Computed values

- amorphous SiO2 film surface with an areal OH density of 4.1/nm², reaction O-H* + Si(OH)(OtBu)3 → O-Si(OtBu)3* + H2O (Si(OH)(OtBu)3 = tris(tert-butoxy)(hydroxy)silane), supercell area of 1.45 nm²: HSE06-D3(BJ)//r2SCAN+rVV10 (remark: r2SCAN+rVV10 missed its lab check on barriers; one patch of a glass that a learned potential made; the slab has a lower form) activation barrier (from the adsorbed state) 1.74 eV, transition-state energy (relative to the separated reactants) 0.11 eV